## aminated monoclinic HfO₂(001) (bridging NH₂: 3.8 nm⁻², bridging OH: 3.8 nm⁻²), surface Hf atom (bonded to 5 O and N, and to O of the adsorbate; 1.2 Å below the adsorbate-free surface's top heavy atom) beside intact adsorbed CO2, at a coverage of 0.95/nm²
r²SCAN ΔSCF on r²SCAN+rVV10 geometries results
remark: its lab check passed, but had no case like this; the surface is metastable, as it has a lower form; its calibration, in a metal, may not carry over; at best metastable, as a reacted form is lower; less sure for a transition metal in a compound
core-level Hf 4f7/2 binding energy (from the vacuum level of the adsorbate-free surface, calibrated to one measured line): 20.85 eV